Simulation summary

orthorhombic dipotassium hydrogen cyanurate in Cmcm by r2SCAN meta-GGA -> second-order elastic constant C44 3.2 GPa, second-order elastic constant C55 10.4 GPa, second-order elastic constant C66 18.6 GPa
hexagonal Br12Ca3Tl5 in P-62m by r²SCAN+rVV10 -> dNN(Ca–Br) 2.86 Å, dNN(Tl–Br) 3.23 Å
tetragonal GaSbY2Zr2 in I4mm by r2SCAN meta-GGA -> interband ε2 at 0.5 eV 41, interband ε2 at 0.75 eV 33, interband ε2 at 1 eV 26, interband ε2 at 1.25 eV 24, interband ε2 at 1.5 eV 21, interband ε2 at 2 eV 14
tetragonal Al2Pd2Sr in P4/nmm by r2SCAN meta-GGA -> dNN(Pd–Al) 2.52 Å, dNN(Sr–Pd) 3.32 Å
orthorhombic BaF4MoO in Pbcm by r²SCAN+U -> F 2p orbital occupancy per atom 5.7, centre of gravity of the occupied F 2p states with respect to the top of the valence band -4.52 eV
orthorhombic Cl7KPu2 in Cmmm by r²SCAN+U -> centre of gravity of the occupied Cl 3p states with respect to the top of the valence band -2.60 eV
monoclinic AsAu2Ba6I3 in C2/m by r²SCAN+rVV10 -> magnetization M 0.00 Bohr magnetons per atom
ZrTi2Pt9 in P4/mmm by r2SCAN meta-GGA -> ρλ figure of merit along the worst transport axis 59.6 ×10⁻¹⁶ Ω m²